With hybrid DFT (HSE06), we obtain for AlF6Rh [No. 148] (remark: doubtful: it includes the strain energy of another functional's geometry) a formation energy referenced to the R-3c phases of RhF3 and AlF3 of 26.75 meV/atom.